Ti2CN (I41/amd), B at a vacancy trap on the Ti sublattice by r²SCAN (remark: not checked against measurements) -> log₁₀ cv for 50% B trapping at 100 °C (cv in vacancies per host atom) -58.8, log₁₀ cv for 50% B trapping at 400 °C (cv in vacancies per host atom) -32.8, log₁₀ cv for 50% B trapping at 800 °C (cv in vacancies per host atom) -20.8
NbSi2 (P6222), B trapped at a vacancy of Si by RPBE on rescaled r2SCAN geometries (remark: not checked against measurements) -> log₁₀ cv for 50% B trapping at 100 °C (cv in vacancies per host atom) -24.7, log₁₀ cv for 50% B trapping at 400 °C (cv in vacancies per host atom) -14.3, log₁₀ cv for 50% B trapping at 800 °C (cv in vacancies per host atom) -9.5